First-principles data

Q: What does r2SCAN on HSE06 geometries give for Mo in an interstitial position in Si (charge +1, spin 1/2, about C3v symmetry, nucleus: Si with 4 Si at 2.34 to 2.39 Å and 1 Mo at 2.49 Å, 2.49 Å from the atom with the most spin) (remark: sensitive to the k-mesh; rough, as it's sensitive to the k-mesh; the isotropic part lacks core polarization)?
A: The ²⁹Si Fermi contact term is 35.0 MHz and the axial component b of the ²⁹Si hyperfine tensor (A∥ = a + 2b) is -1.51 MHz.